{"compound": "CaFeAsF", "space_group": "P4/nmm", "method": "DFT-r2SCAN", "elastic stiffness C11 [GPa]": 136, "elastic stiffness C12 [GPa]": 46.0, "elastic stiffness C13 [GPa]": 48.3, "elastic stiffness C33 [GPa]": 97.6, "elastic stiffness C44 [GPa]": 44.3, "elastic stiffness C66 [GPa]": 49.0}
{"compound": "tetragonal Fr2SeI4", "space_group": "I4/mmm", "method": "r2SCAN+rVV10", "electron effective mass m* [mₑ]": 0.58}